First-principles data

Q: What does HSE12 give for rhombohedral ordered Sn0.25Ge0.75 (R-3m, no. 166) ([11-20] axis strained uniaxially by +1%)?
A: The calculated band gap is 0.00 eV.

Q: What does DFT (PBEsol) give for NiGe (P213) (on the lattice of NiSi)?
A: The electronic density of states near the Fermi level (within about 0.2 eV) is 0.343 states/eV per atom.

Task: estimate the DFT (r2SCAN) result for rhombohedral AlKSbH (R3m, no. 160) ((0001) biaxial strain, ε = -1%).
Answer: softest optical mode frequency at q = 0 (negative if unstable) 87.69 cm^-1, average electronic part of the relative permittivity 6.042, directionally averaged long-wavelength refractive index 2.458 and signed birefringence (nε − nω) -0.607

Task: estimate the DFT (r2SCAN) result for tetragonal ordered Ba0.25Sr0.75S (P4/mmm, no. 123).
Answer: softest optical mode frequency at q = 0 (negative if unstable) 54.61 cm^-1

Q: What does GFN1-xTB (tight binding) give for orthorhombic Al6P5As (C222, no. 21)?
A: The softest optical mode frequency at q = 0 (negative if unstable) is 94.05 cm^-1.

Task: estimate the DFT (r2SCAN) result for monoclinic ZrBaSi2O7 (C2, no. 5) (lattice parameters set to SrZrSi2O7 values).
Answer: average nearest-neighbour interatomic distance 1.733 Å and Ba-site bond length averaged over the 4 nearest neighbours 2.495 Å

Q: What does MACE-MPA-0+D3(BJ) (machine-learned potential) give for tetragonal ZnCu2I4 (I-42m, no. 121)?
A: The average volume per atom is 30.1 Å³ per atom.

Task: estimate the r2SCAN+D3(BJ)+SOC result for cubic Cu3Ge (Pm-3m, no. 221).
Answer: formation energy 0.02 eV/atom

Task: estimate the LC-ωPBE result for tetragonal Tl2SBr2Cl4 (I4/mmm, no. 139).
Answer: calculated band gap 6.88 eV

Q: What does DFT (LDA) give for orthorhombic Nb3CN2 (Ima2, no. 46) (remark: doubtful: it includes the strain energy of another functional's geometry)?
A: The formation energy is -1.26 eV/atom.

Task: estimate the DFT (PBEsol) result for rhombohedral W3Ti2 (R-3m, no. 166) ((0001) biaxial strain, ε = +1%).
Answer: average volume per atom 15.8 Å³ per atom

Q: What does SevenNet-0 (machine-learned potential) give for monoclinic PbTl2I3Cl (Cm, no. 8) (remark: doubtful: it relaxed to a cell whose proportions differ from the given one's by over 8%)?
A: The shear modulus (VRH average) is 2.75 GPa, the isotropic Young's modulus in the Voigt–Reuss–Hill (VRH) scheme is 7.54 GPa, the highest phonon frequency at q = 0 for the cell used in the calculation is 142.2 cm^-1, the VRH Poisson's ratio is 0.373, the polycrystalline P-wave velocity is 1.599 km s⁻¹ and the polycrystalline transverse sound velocity is 0.720 km s⁻¹.

Task: estimate the TM result for tetragonal GaZn2BaSi (I4mm, no. 107) (remark: doubtful: the cell isn't fully relaxed).
Answer: electronic density of states near the Fermi level (within about 0.2 eV) 0.320 states/eV per atom

Task: estimate the rev-vdW-DF2 result for tetragonal AlAg6Mg (P4/mmm, no. 123).
Answer: formation energy -0.12 eV/atom

Q: What does DFT (r2SCAN) give for tetragonal PtRu (P4/mmm, no. 123) (lattice parameters set to FePt values)?
A: The average nearest-neighbour interatomic distance is 2.684 Å and the Ru-site bond length averaged over the 12 nearest neighbours is 2.700 Å.

Q: What does DFT (LDA) give for rhombohedral CrInO2 (R-3m, no. 166) ((11-20) biaxial strain, ε = +1.5%)?
A: The magnetization M is 0.72 Bohr magnetons per atom.